bond scission H₂O(a) → OH(a) + H(a) on Mo(110) with an ethylbenzene adlayer of 1.7 molecules/nm², 1.75 nm² cell, PhEt: ethylbenzene | harmonic transition-state theory on rev-vdW-DF2 (remark: this method missed its lab check on clean surfaces' barriers; the search may have missed a lower arrangement of the layer; any barrier to entering the layer is left out) | log10 of the probability of reaction per impinging gas molecule at 300 °C, provided the layer does not block it -0.9
the reaction Ru(C6H6)(tmm)* → Ru(tmm)* + C6H6* on Ru(0001) precovered with 7.5 NH per nm², 1.59 nm² cell, tmm: trimethylenemethane | harmonic transition-state theory on RPBE//rev-vdW-DF2 (remark: the layer has a lower arrangement that the search missed; the path may rise further; any barrier to entering the layer is left out; only an estimate, as no saddle converged; may be too fast, as any rise to the separated fragments isn't counted) | log10 of the probability of reaction per impinging gas molecule at 300 °C, provided the layer does not block it -23.7
the reaction RhF6* → RhF5* + F* on Rh(111) precovered with 9.9 Si per nm², 1.01 nm² cell | harmonic transition-state theory on RPBE//rev-vdW-DF2 (remark: may be too fast, as any rise to the separated fragments isn't counted; further bonds break past the saddle) | base-10 logarithm of the reactive sticking coefficient at 300 °C 0.0